Computed values

monoclinic K₂Li₂HfSe₄ (space group C2/m, no. 12) by DFT-PBEsol => elastic Debye temperature 247.0 K